Computed values

PBE+D3(BJ) run on rhombohedral Al2SeS (R3m), neutral Al-on-S antisite defect, supercell of 28 atoms finished: total magnetic moment per cell = 1 μB, highest spin magnetic moment among all atomic sites = 0.061 μB